Computed values

Crystal & Case & Theory & Remark & Result \\
\hline
bare diamond(100) with an (2×1) reconstruction of symmetric dimers & surface C atom (bonded to 3 C, and to Cl of the adsorbate; 0.1 Å above the adsorbate-free surface's top heavy atom) beside reacted BCl3 (split into BCl2 (on C) and Cl (on C)), coverage = 0.99/nm2 & r2SCAN ΔSCF on r2SCAN+rVV10 geometries & its lab check passed, but had no case like this; other products may be lower & binding energy E$_b$ of the carbon 1s level with respect to the vacuum level of the surface without adsorbates (calibrated to one measured line) 291.91 eV; C 1s binding energy shift relative to the substrate peak 0.96 eV; C 1s initial-state shift vs. the substrate line 1.13 eV; final-state relaxation term in BE(C 1s) − BE(substrate C 1s) -0.17 eV \\
O-covered W(110) (0.50 ML, threefold sites, 2×1) & C atom (in CO; bonded to O, and to 3 W of the surface) of reacted Mo(CO)6 (split into C5MoO5 (on O) and CO (on W)), coverage = 0.88/nm2 & RPBE ΔSCF on r2SCAN+rVV10 geometries & its lab check passed, but had no case like this; other products may be lower & C 1s binding energy (referenced to the Fermi level, calibrated to one measured line) 285.05 eV \\
hydroxylated α-Al2O3(0001), with 15.3 bridging OH per nm² & C atom (in a molecule with no bond to the surface; bonded to 3 H and C; one of 4 alike) of intact adsorbed Hf(NEtMe)4, coverage 0.73 per nm² & r2SCAN ΔSCF on r2SCAN+rVV10 geometries & its lab check passed, but had no case like this & binding energy E$_b$ of the carbon 1s level with respect to the vacuum level of the surface without adsorbates (calibrated to one measured line) 289.71 eV \\
bare monoclinic ZrO2(-111) & C atom (bonded to 2 H, O and C; one of 4 alike) of intact adsorbed Si(OEt)4, coverage 0.75 per nm² & PBEsol ΔSCF on r2SCAN+rVV10 geometries & its lab check passed, but had no case like this & binding energy E$_b$ of the carbon 1s level with respect to the vacuum level of the surface without adsorbates (calibrated to one measured line) 291.62 eV \\
bare In$_{0.5}$Ga$_{0.5}$As(110) surface & C atom (bonded to 3 F and C; one of 2 alike) of intact adsorbed hexafluoroacetylacetone (enol), coverage = 0.69/nm2 & PBEsol ΔSCF on r2SCAN+rVV10 geometries & its lab check passed, but had no case like this; the alloy is an ordered stand-in; less sure, as electrons probably drifted into a level that the hole pulls down & binding energy E$_b$ of the carbon 1s level with respect to the vacuum level of the surface without adsorbates (calibrated to one measured line) 296.42 eV \\
(101) face of alpha-cristobalite SiO$_2$ carrying 4.9 hydroxyls per square nanometre as single silanols & C atom (in C2H9N2Si; bonded to 3 H and N; one of 2 alike) of the adsorbed product of the step O-SiH(NMe2)2* + NH3 → O-SiH(NH2)(NMe2)* + HNMe2 (earlier: SiH(NMe2)3 binds at O-H and loses NMe2 as HNMe2), coverage = 0.61/nm2 & PBEsol ΔSCF on r2SCAN+rVV10 geometries & its lab check passed, but had no case like this; the product may have lower forms & binding energy E$_b$ of the carbon 1s level with respect to the vacuum level of the surface without adsorbates (calibrated to one measured line) 291.09 eV \\
bare β-Si3N4(0001) & C atom (in C11H22HfN3; bonded to 3 H and N; one of 6 alike) of reacted HfCp(NMe2)3 (split into C11H22HfN3 (on N and Si) and H (on N)), coverage 0.67 per nm² & PBEsol ΔSCF on r2SCAN+rVV10 geometries & its lab check passed, but had no case like this; the surface is metastable, as it has a lower form; other products may be lower & binding energy E$_b$ of the carbon 1s level with respect to the vacuum level of the surface without adsorbates (calibrated to one measured line) 290.94 eV \\
hydroxyl-covered anatase TiO$_2$(001) with a terminal OH density of 4.7 × 10¹⁴ cm⁻² & C atom (in C2H3O2; bonded to 3 H and C) of the adsorbed product of the step OH* + AcOH → OAc* + H2O, coverage = 0.78/nm2 & HSE06 ΔSCF on r2SCAN+rVV10 geometries & the real surface's full reconstruction is left out; the product may have lower forms & binding energy E$_b$ of the carbon 1s level with respect to the vacuum level of the surface without adsorbates (calibrated to one measured line) 290.55 eV \\
amorphous Ta$_2$O$_5$ surface at a coverage of 4.7 OH per nm² & C atom (in C9H24N3Zr; bonded to 3 H and C; one of 3 alike) of the adsorbed product of the step O-H* + Zr(NEtMe)4 → O-Zr(NEtMe)3* + HNEtMe, coverage = 0.79/nm2 & r2SCAN ΔSCF on r2SCAN+rVV10 geometries & its lab check passed, but had no case like this; one small patch, and a learned potential made the glass; the surface is metastable, as it has a lower form; the product may have lower forms & binding energy E$_b$ of the carbon 1s level with respect to the vacuum level of the surface without adsorbates (calibrated to one measured line) 289.38 eV \\
amorphous HfO2 with 6.7 F per nm² & C atom (bonded to 2 O) of intact adsorbed CO2, coverage 0.84 per nm² & HSE06 ΔSCF on r2SCAN+rVV10 geometries & its lab check passed, but had no case like this; one small patch, and a learned potential made the glass; the surface is metastable, as it has a lower form; a bond of the surface opens; less sure, as electrons probably drifted into a level that the hole pulls down & binding energy E$_b$ of the carbon 1s level with respect to the vacuum level of the surface without adsorbates (calibrated to one measured line) 297.54 eV \\
Ge(100)-(2×1), with one H on each dimer atom & C atom (in C6H14N; bonded to H, N and 2 C; one of 2 alike) of the adsorbed product of the step Ge-H* + SiH3(NiPr2) → Ge-NiPr2* + SiH4, coverage 0.78 per nm² & PBEsol ΔSCF on r2SCAN+rVV10 geometries & the product may have lower forms & binding energy E$_b$ of the carbon 1s level with respect to the vacuum level of the surface without adsorbates (calibrated to one measured line) 290.19 eV \\
bare GaN(10$\bar{1}$0) surface & C atom (in CH3; bonded to 3 H, and to Ga of the surface) of reacted AlMe2Cl (split into CH3AlCl (on Ga and N) and CH3 (on Ga)), coverage = 1.01/nm2 & PBEsol ΔSCF on r2SCAN+rVV10 geometries & its lab check passed, but had no case like this; other products may be lower & binding energy E$_b$ of the carbon 1s level with respect to the vacuum level of the surface without adsorbates (calibrated to one measured line) 288.21 eV \\
hydroxylated wurtzite ZnO(0001), with 5.6 bridging OH per nm² & C atom (bonded to H, N and C; one of 2 alike) of intact adsorbed pyridine, coverage 0.92 per nm² & HSE06 ΔSCF on r2SCAN+rVV10 geometries & the slab has an unscreened polarization field; the slab's own field lowers the top's lines by roughly 0.2 eV against the substrate's; a bond of the surface opens; less sure, as electrons probably drifted into a level that the hole pulls down & binding energy E$_b$ of the carbon 1s level with respect to the vacuum level of the surface without adsorbates (calibrated to one measured line) 290.05 eV \\
Rh(111) (clean surface) & C atom (bonded to 3 C, and to Rh of the surface) of intact adsorbed Ru(EtCp)2, coverage = 1.01/nm2 & PBEsol ΔSCF on r2SCAN+rVV10 geometries & its lab check passed, but had no case like this; partly dissociated, with a bond stretched by over 18% & C 1s binding energy (referenced to the Fermi level, calibrated to one measured line) 284.47 eV \\
bare Mo(110) & C atom (bonded to 2 H and C, and to 3 Mo of the surface; one of 2 alike) of intact adsorbed (2,4-dimethylpentadienyl)(ethylcyclopentadienyl)ruthenium, coverage 0.89 per nm² & PBEsol ΔSCF on r2SCAN+rVV10 geometries & its lab check passed, but had no case like this; partly dissociated, with a bond stretched by over 18% & C 1s binding energy (referenced to the Fermi level, calibrated to one measured line) 284.48 eV \\
Co(0001) (clean surface) & C atom (in CH3; bonded to 3 H, and to 3 Co of the surface) of the adsorbed product of the step OMe* → O* + CH3* (earlier: OMe is adsorbed alone), coverage = 1.19/nm2 & PBEsol ΔSCF on r2SCAN+rVV10 geometries & the product may have lower forms & C 1s binding energy (referenced to the Fermi level, calibrated to one measured line) 283.75 eV \\
silicon (100) surface in the 2×1 reconstruction with one fluorine atom bonded to each dimer atom & C atom (in C5H2F6O2; bonded to 3 F and C; C-F 1.33 to 1.36 Å, C-C 1.54 Å) of reacted hexafluoroacetylacetone (enol) (inserted into a surface Si-Si bond), coverage = 0.85/nm2 & HSE06 ΔSCF on r2SCAN+rVV10 geometries & its lab check passed, but had no case like this; other products may be lower & binding energy E$_b$ of the carbon 1s level with respect to the vacuum level of the surface without adsorbates (calibrated to one measured line) 298.06 eV \\